Computed values

| Crystal | Symmetry | Case | Method | Remark | Result |
|---|---|---|---|---|---|
| (010)-oriented Co1 Ge4 La2 Pt1 surface | No. 38 | 6.4 Å slab | DFT-HSE06 | doubtful: it includes the strain energy of another functional's geometry | surface energy 1.41 J/m² |
| Mg1 Pt6 Sn1 | No. 123 | Vac_Pt^{0} (next to 2 Mg, 8 Pt and 2 Sn), 32-atom simulation cell | DFT-r2SCAN | - | mean radial displacement of the defect's first coordination shell (positive outward) -0.051 angstrom; max. displacement of host atoms 0.152 angstrom |